Computed values

crystal & space group & method & magnetic moment per atom [μB/atom] \\
\hline
lanthanum aluminum oxide (LaAlO$_3$) & C2/c & DFT (r2SCAN) & 0.00 \\
zinc platinum oxide (ZnPtO$_2$) & Pc & DFT (r2SCAN) & 0.00 \\
Cd4AlPTe4 & F-43m & r2SCAN+rVV10 & 0.00 \\
zinc indium oxide (Zn$_3$In$_2$O$_4$) & I$\bar{4}$m2 & DFT (r2SCAN) & 0.00 \\